Calculated properties

compound	symmetry	case	theory	remark	result
O vacancy near the Al₂O₃/As-terminated GaAs(001) interface	-	d = 1.8 Å from interface 1 (upper As-terminated GaAs(001)/a-Al₂O₃ interface) into amorphous Al₂O₃, coordinated by 3 Al	TASK	one site in one model; the glass itself may hold the carrier; the same calculation in HSE06 missed its lab check	ε(0/-2) − E_VBM, GaAs 1.44 eV
clean NiSi(010) (Pnma setting, b the shortest axis)	-	surface Si atom (bonded to 4 Ni and Si, and to O of the adsorbate; 0.1 Å above the adsorbate-free surface's top heavy atom) beside intact adsorbed HCHO, adsorbed at an areal density of 0.89/nm²	r2SCAN on r2SCAN+rVV10 geometries	the thin slab distorts; the surface is metastable, as it has a lower form	atoms-in-molecules (AIM) charge on Si in the ground state 1.13 e; final-state Bader charge of Si, including the core-hole charge 0.49 e
amorphous In-Ga-O with In:Ga = 1:2	-	Ga atom (bonded to 4 O at 1.82 to 1.92 Å), non-defective cell, melt-quench realization 8	HSE06 on r2SCAN geometries	such values missed their lab check; a learned potential made the glass	C_Q(⁷¹Ga) -15.3 MHz
one palladium atom incorporated on the iridium sublattice of IrAl at 4.4 Å below the Al/Ir-terminated (110) face	-	-	RPBE on rescaled rev-vdW-DF2 geometries	the same calculation in rev-vdW-DF2 missed its lab check on pure metals	E_sub (Pd replacing Ir, solid Pd and Ir as references) 0.41 eV
elementary step Mo(cyclo[CCHCHCHCHCH])(C₆H₆)(ads) → Mo(C₆H₆)(ads) + cyclo[CCHCHCHCHCH](ads) on the Mo(111) surface	-	-	harmonic transition-state theory on rev-vdW-DF2	this method missed its lab check on barriers; an adsorbate's ring lies on the surface, and has nearly left its metal	log10 k_fwd (s⁻¹) at 200 °C 11.1; log10 k_fwd (s⁻¹) at 300 °C 11.3; log10 k_fwd (s⁻¹) at 400 °C 11.5
Mo₅Si₃ deposition via 5 Mo(CO)₆(g) + 3 SiH₃CH₃(g) → Mo₅Si₃(s) + 30 CO(g) + 3 H₂(g) + 3 CH₄(g)	-	-	RPBE//rev-vdW-DF2	this method missed its lab check, putting depositions too far uphill	electronic reaction energy ΔE_r 18.68 eV; reaction Gibbs energy at 200 °C with all gaseous species at partial pressures of 1 bar -1.36 eV; reaction Gibbs energy at 300 °C with all gaseous species at partial pressures of 1 bar -5.19 eV; reaction Gibbs energy at 400 °C with all gaseous species at partial pressures of 1 bar -8.98 eV
CH₃CH(CH₃)OH* dissociation into CH₃CH(CH₂)OH* + H* on the Rh(111) surface at an acac coverage of 1.9 nm⁻²	-	1.57 nm² cell, acac: acetylacetonate	r2SCAN+rVV10//rev-vdW-DF2	the same calculation in rev-vdW-DF2 missed its lab check on clean surfaces' barriers; the slab's lower magnetic state isn't used; the clean surface's cell may differ in width	ΔΔE_TS (covered − clean, each vs. gas phase) -0.14 eV
rutile TiO2	P42/mnm	Cr on Ti's site, charge +1, spin 1/2, about C1 symmetry, nucleus: O with 1 Cr at 1.84 Å and 2 Ti at 2.01 to 2.06 Å, 1.84 Å from the atom with the most spin	HSE06 hybrid DFT	-	¹⁷O principal hyperfine coupling constant (smallest in magnitude) 7.71 MHz; ¹⁷O principal hyperfine coupling constant (middle by magnitude) -13.8 MHz; largest-magnitude principal value of the ¹⁷O hyperfine tensor 19.4 MHz; core-polarization contribution to the ¹⁷O isotropic hyperfine coupling constant -2.08 MHz
the reaction AlH(CH3)2* + RuCl2(CO)3* → AlH(CH3)2Cl* + RuCl(CO)3* on Al/Ru-terminated RuAl(110)	-	-	optB88-vdW//rev-vdW-DF2	this method puts whole depositions too far uphill	energy of reaction with all species adsorbed separately -0.19 eV
gaseous Ni(dmap)2	-	name: bis(1-dimethylamino-2-propoxo)nickel	G0W0@ωB97X-D3(BJ)//ωB97X-D3(BJ)	not checked against measurements	electron binding energy of occupied level 19, numbered downward from the highest with degenerate levels taken together 14.9 eV; electron binding energy of occupied level 20, numbered downward from the highest with degenerate levels taken together 15.3 eV; electron binding energy of occupied level 21, numbered downward from the highest with degenerate levels taken together 15.8 eV; electron binding energy of occupied level 22, numbered downward from the highest with degenerate levels taken together 16.5 eV; electron binding energy of occupied level 23, numbered downward from the highest with degenerate levels taken together 16.7 eV; electron binding energy of occupied level 24, numbered downward from the highest with degenerate levels taken together 18.5 eV
gas-phase protolysis Ni(CH2CHCH2)Cp + HBr → Ni(CH2CHCH2)Br + CpH	-	-	transition-state theory with Eckart tunneling on PW6B95-D3(BJ)//ωB97X-D3(BJ)	the same calculation in ωB97M-V missed its lab check on rates	log10(k_∞/cm³ molecule⁻¹ s⁻¹) at 100 °C -20.1; log10(k_∞/cm³ molecule⁻¹ s⁻¹) at 200 °C -18.7; log10(k_∞/cm³ molecule⁻¹ s⁻¹) at 300 °C -17.8; log10(k_∞/cm³ molecule⁻¹ s⁻¹) at 400 °C -17.1
pristine monoclinic HfO₂(1̄11)	-	Si atom (in C3H9Si; bonded to 3 C, and to O of the surface) of reacted SiMe3F (split into C3H9Si (on O) and F (on Hf)), adsorbed at an areal density of 0.76/nm²	r2SCAN+rVV10	other products may be lower	minimum bond distance r_min(Si–C) 1.85 Å; max. Si-C bond distance 1.88 Å; Si(adsorbate)-O(surface) bond distance 1.67 Å; height above the topmost non-hydrogen atom of the adsorbate-free surface 1.7 Å
2H-phase WSe₂ (P63/mmc) with 1.56% Br-for-Se substitution (dopant concentration 5.0×10²⁰ cm⁻³)	-	layered bulk crystal, periodically repeated neutral dopants, lattice parameters fixed at the undoped r2SCAN+rVV10 values	r2SCAN on r2SCAN+rVV10 geometries	not checked against measurements	SOC-induced change in E_F − E_CBM (undoped host, rigid-band approximation, same electron concentration) -0.003 eV
amorphous phase of In-Ga-Zn-O with 2:2:1 cation stoichiometry	-	In atom (with a share of the trapped electrons; neighbours O at 2.07, 2.26, 2.37 and 2.56 Å; nearest metal In at 2.82 Å; 3.34 Å from the defect) at interstitial H (charge -1; as a hydroxyl; nearest metals In at 2.6 Å, Ga at 2.7 Å, In at 2.8 Å, Ga at 2.8 Å and In at 2.8 Å)	r2SCAN ΔSCF	not checked against measurements; a learned potential made the glass; metals trap two of the electrons, and in HSE06 such forms are almost never as stable as charge +1; includes a lasting rearrangement of the glass; without the cell's charged background, about 0.2 eV higher per unit of positive charge	In 3d core-level binding energy shift relative to the In average in the defect-free film -0.46 eV
fifth transition state in the aqueous cleavage of the Si-O bond of SiF3-OAl(OH)2(H2O) (a cluster model of a silicate of Al) by H3PO4	-	3 further explicit waters, etchant at 1 mol/L, associative path; at this point: Si-O breaks and H transfer	ωB97M-V/SMD//B3LYP-D4	-	Wiberg bond order (WBO) of the silicon–oxygen bond to the leaving group 0.06; partial charge on the central Si from IAO population analysis 1.99 e; intrinsic atomic orbital (IAO) charge of the departing oxygen -0.80 e
Ru2Al3	I4/mmm	randomly placed interstitial N atoms, 6.0 per 100 lattice sites	DFT (PBEsol)	-	D_calc 6.87 g/cm³; volumetric strain with respect to the ideal crystal with an equal number of sites (error bar of at least 0.5 percentage points) 3.0 %
clean GaAs(110) slab	-	surface Ga atom (bonded to 2 As, and to 2 O of the adsorbate; 0.3 Å below the adsorbate-free surface's top heavy atom) beside intact adsorbed RuO4, adsorbed at an areal density of 0.74/nm²	r2SCAN ΔSCF on r2SCAN+rVV10 geometries	its lab check passed, but had no case like this; partly dissociated, with a bond stretched by over 18%; a bond of the surface opens	Ga 2p3/2 BE shift from the substrate signal -0.03 eV; initial-state Ga 2p3/2 chemical shift referenced to the substrate signal -0.57 eV; final-state component of the Ga 2p3/2 CLS (referenced to the substrate line) 0.54 eV
α-aluminum(III) oxide	No. 167	Mo_Al defect, charge +1, spin 1, about C1 symmetry, nucleus: Mo with 6 O at 1.94 to 2.05 Å, part of the defect and with the most spin	DD-PBE0 on HSE06 geometries	transition-metal guests' couplings missed their lab check; the orbital term is left out, and may be large	A_iso(⁹⁵Mo) 99.3 MHz; anisotropic ⁹⁵Mo hyperfine constant b (A∥ = a + 2b) -13.5 MHz
reaction WCl₅(gas) + 9/4 Si₂H₆(gas) ⟶ WSi₂(solid) + 5/2 SiCl₂(gas) + 27/4 H₂(gas)	-	-	CCSD(T) with measured sublimation enthalpies and rev-vdW-DF2's formation energy of the solid	-	ΔH_298K for the reaction -2.08 eV
tetragonal strontium titanium trioxide	No. 140	Pd_Ti defect, net spin moment: 1 μB for charge -1, 2 μB for charge -2	DD-r2SCAN + one-dimensional multiphonon theory with HSE06 coupling	depends on the cell's size; may include a distortion of the host itself; from an extrapolated curve; other routes probably dominate; such values missed their lab check badly, and real capture can be far faster	hole capture cross-section σ_p at 300 K via direct multiphonon emission, defect charge q = -2 before capture 2.8e-19 cm²
amorphous SiO₂ with 4.1 F/nm²	-	etch step (*O)3SiF + H(g) → (*O)2SiHF + *O• (H• breaking the Si-O back bond, from the Si side), starting geometry around one Si atom: Si-F bond of 1.56 Å, Si-O bonds of 1.61, 1.62 and 1.63 Å, in a cell of 1.45 nm²	transition-state theory on HSE06-D3(BJ)//r2SCAN+rVV10 with a ωB97M-V cluster correction	r2SCAN+rVV10 missed its lab check on barriers; one patch of a glass that a learned potential made; one site of one small amorphous model; semilocal DFT tends to lower or remove radicals' barriers; the surface is metastable, as it has a lower form	log10(rate/s⁻¹) per free site, from the gas at 1 Torr and 25 °C -43.0; log10(rate/s⁻¹) per free site, from the gas at 1 Torr and 250 °C -22.3; log10(rate/s⁻¹) per free site, from the gas at 1 Torr and 600 °C -11.3
InAs	F-43m	in tension along [211], other stresses relaxed	DFT (PBEsol)	not checked against measurements	nominal tensile strain at the stress maximum 21.3 %
amorphous In-Zn-O with In:Zn = 1:2	-	Zn atom (bonded to 4 O; 3.50 Å from the defect) at an O vacancy (charge +2; the missing O was bonded to 2 In and 2 Zn; nearest metals Zn at 2.2 Å, Zn at 2.7 Å, In at 2.8 Å, In at 3.0 Å and Zn at 3.1 Å)	r2SCAN meta-GGA	such values missed their lab check; a learned potential made the glass	⁶⁷Zn quadrupolar coupling constant C_Q 25.3 MHz; EFG asymmetry parameter η 0.60
bilayer of α-In2Se3-type In2S3 (fourfold side down) sliding from AbBcA BcCaB to AbBcA CaAbC stacking	-	site order: bottom to top, uppercase = anion	optB86b-vdW	not checked against measurements; rough, as the gap is nearly or fully closed; a layer's own planes slip at some shifts, so it may keep its form only by symmetry; this method probably binds layers somewhat too strongly	interlayer binding energy (in AbBcA BcCaB stacking) 19.76 meV/Å²
gas-phase abstraction Cu(P(CH3)3)Cp + NH2 → Cu(P(CH2)(CH3)2)Cp + NH3	-	-	ωB97X-D3(BJ)	-	length of the reacting C–H bond in the first reactant 1.10 Å; Mayer's bond order for the reacting carbon-hydrogen bond in the first-listed reactant 0.94; Hirshfeld charge of Cu in the first reactant 0.28 e; Hirshfeld (stockholder) charge on the carbon atom at the site of reaction in the first reactant -0.17 e
layered hexagonal (held flat) GaN with Li on 8.33% of the cation sites and Ta on 8.33% of the cation sites	-	stress-free, one quasi-random Ga40Li4Ta4N48 cell	r2SCAN meta-GGA	not checked against measurements	energy relative to the wurtzite phase 271.5 meV per formula unit
gas-phase ion-pair formation e⁻ + CoH(cod) → Co(cod)⁺ + H⁻ + e⁻	-	cod: 1,5-cyclooctadiene	r2SCAN-D4//ωB97X-D3(BJ)	not checked against measurements; a ground state's spin is unsure	reaction threshold energy from thermochemistry at 0 K 7.46 eV
missing oxygen atom in amorphous In-Y oxide with an In-to-Y atomic ratio of 5:1	-	averaged over 5 sites with 3 In neighbours around the O site, E_F at the CBM, relative to ½O₂	HSE06 hybrid DFT	a learned potential made the glass; not checked against measurements; some of its traps are shallow in r2SCAN, and may ionise in a larger cell; at some sites another trap is over 1 eV lower	E_f (q = 0) 3.93 eV
hydrogen-terminated silicon (100)-(2×1) with one hydrogen atom at each end of every dimer	-	band of the C-H stretch of CH2 bonded to C and N (the 4th highest in wavenumber of 4 such; one mode per cell) at the reacting site after the step Si-H* + Hf(NEt2)4 → Si-Hf(NEt2)3* + HNEt2, 1.2 nm² supercell	r2SCAN+rVV10	not checked against measurements; the product may have lower forms	IR intensity per cell with the field normal to the surface 4.2 km/mol
amorphous phase of In-Ga-Zn-O with 1:4:1 cation stoichiometry	-	O atom (bonded to 1 In and 2 Ga; 2.91 Å from the defect) at an O vacancy holding one H (charge +1; as H on metal; the missing O was bonded to 1 In, 2 Ga and 1 Zn; nearest metals Ga at 1.8 Å, In at 2.3 Å, Ga at 2.8 Å, Zn at 2.9 Å and Zn at 3.2 Å)	LAK on r2SCAN geometries	such values missed their lab check; a learned potential made the glass	¹⁷O quadrupole coupling C_Q (eQV_zz/h) 5.51 MHz
diffusion of Zn along the coincidence interface between Rh(111) and Ti-terminated TiN(111)	-	16:13 coincidence cell, rotation angle 13.9°, TiN strained by -0.4% and -0.4%	RPBE	the same calculation in r2SCAN missed its lab check; an idealized interface; metastable, as the host can rebuild around the defect	relative energy of the substitutional Zn–vacancy pair on Rh sites, referenced to the most stable Zn state there 1.31 eV
interstitial O in amorphous Ga-Zn oxide (Ga:Zn = 1:2)	-	charge 0, as a peroxide ion, with O bonded to Ga at 1.86 Å, Zn at 2.09 Å, and O bonded to Zn at 1.91 Å, Zn at 2.12 Å	r2SCAN meta-GGA	a learned potential made the glass	O–O bond length 1.500 Å; highest harmonic vibrational frequency of the defect atoms (host fixed) 856 cm-1; Bader charge averaged over those O atoms -0.72 e